[HSE06 on r2SCAN geometries] MgZnO2(Pmc21):W_Mg 12.5%, 2.6×10²¹ cm⁻³, ordered alloy, periodic dopants in charge state q = 0, undoped lattice parameters from r2SCAN, w/o SOC (remark: not checked against measurements; the host is distorted throughout the cell): mean energy of the majority-spin W d level in the conduction band above the valence band edge = 6.11 eV, E_d,min − E_V for the majority-spin W d level in the conduction band = 5.63 eV, E_top(majority-spin W d, CB) − E_VBM = 6.97 eV, filling of the majority-spin W d level in the conduction band = 0.0 %, W weight of the majority-spin W d level in the conduction band = 49 %